Simulation summary

PET-OMAD-S (machine-learned potential) run on tungsten titanium carbide WTi4C5 (I4/m) finished: formation energy = -0.82 eV/atom
PET-OMat-S (machine-learned potential) run on ordered ZnS0.75Te0.25 (Pmm2) (remark: doubtful: it includes the strain energy of another functional's geometry) finished: formation energy = -0.50 eV/atom
LAK run on silver calcium tin sulfide Ag2CaSnS4 (I-42m) (remark: doubtful: it includes the strain energy of another functional's geometry) finished: formation energy = -0.89 eV/atom
r2SCAN+D3(BJ)-ATM run on lanthanum scandium indium nitride LaSc2InN (P4/mmm) finished: formation energy = -1.07 eV/atom
rev-vdW-DF2 run on gallium(II) sulfide (R3m) finished: formation energy = -0.73 eV/atom [experimental value: GaS (P63/mmc): formation enthalpy = -196 kJ/mol, or -1.02 eV/atom]
SevenNet-l3i5 (machine-learned potential) run on Zn2Sn2S3Se (Cm) (remark: doubtful: it relaxed to a cell whose proportions differ from the given one's by over 8%) finished: formation energy = -0.50 eV/atom
vdW-DF-cx run on La-Cu-Sn compound LaCuSn3 (I4mm) finished: formation energy = -0.34 eV/atom
DFT (r2SCAN) run on WMo5N3 (P3m1) finished: formation energy = -0.28 eV/atom